Calculated properties

Compound & Symmetry & Method & Volume per atom [Å³/atom] \\
\hline
CaMn$_{4}$P$_{2}$ (calcium manganese phosphide) & Cmmm, no. 65 & r²SCAN & 16.2 \\